Computed values

rev-vdW-DF2 run on Ru(Me-amd)2(CO)2 adsorbed on Ru(0001) precovered with 5.0 H per nm², 1.59 nm² cell, Me-amd: N,N'-dimethylacetamidinate (remark: the search may have missed a lower arrangement of the layer) finished: d_max(Ru-C) within the adsorbate = 2.17 angstrom, d_max(C-O) within the adsorbate = 1.21 angstrom